Calculated properties

reaction Ir(C2H4)2(acac)* → Ir(CH3C(O)CC(CH3)O)(C2H4)2* + H* on Ir(211) precovered with 4.4 Al per nm², 1.82 nm² cell, acac: acetylacetonate | harmonic transition-state theory on rev-vdW-DF2 (remark: this method missed its lab check on clean surfaces' barriers; an adsorbed state may be short-lived; the barrier may be far too high, as the path may not begin at the reactant's lowest pose; may be too fast, as any rise to the separated fragments isn't counted) | log10(kf/s⁻¹) at 200 °C 9.5 | log10(kf/s⁻¹) at 300 °C 10.3 | log10(kf/s⁻¹) at 400 °C 10.9
Mo((CH₃)₃CN)2(N(CH₃)₂)2* dissociating to Mo(CH₃C(CH₂)(CH₃)N)((CH₃)₃CN)(N(CH₃)₂)2* + H* on Mo(321) with θ(Si) = 5.4 nm⁻², supercell area of 1.67 nm² | harmonic transition-state theory on RPBE//rev-vdW-DF2 (remark: may be too fast, as any rise to the separated fragments isn't counted; the reactant is unbound in this method, so this means little) | log10(kf/s⁻¹) at 200 °C 13.0 | log10(kf/s⁻¹) at 300 °C 13.1 | log10(kf/s⁻¹) at 400 °C 13.1
the reaction CH3CH(CH3)OH* → CH3CH(CH2)OH* + H* on Ru(0001) precovered with 4.9 C2H5 per nm², 1.02 nm² cell | harmonic transition-state theory on RPBE//rev-vdW-DF2 (remark: the layer has a lower arrangement that the search missed; the search may have missed a lower arrangement of the layer; may be too fast, as any rise to the separated fragments isn't counted; the reactant is unbound in this method, so this means little) | log10(kf/s⁻¹) at 200 °C 0.8 | log10(kf/s⁻¹) at 300 °C 2.8 | log10(kf/s⁻¹) at 400 °C 4.2
the reaction Rh(EtCp)(chd)* + O* → Rh(chd)* + cyclo[C(CH2CH3)(O)CHCHCHCH]* on Rh(211), chd: 1,3-cyclohexadiene | harmonic transition-state theory on rev-vdW-DF2 (remark: this method missed its lab check on barriers; an adsorbate's ring lies on the surface, and has nearly left its metal; a much lower path may exist; only an estimate, as no saddle converged) | base-10 logarithm of the per-site forward rate constant in s⁻¹ at 200 °C and unit coverages -14.4 | base-10 logarithm of the per-site forward rate constant in s⁻¹ at 300 °C and unit coverages -9.5 | base-10 logarithm of the per-site forward rate constant in s⁻¹ at 400 °C and unit coverages -6.0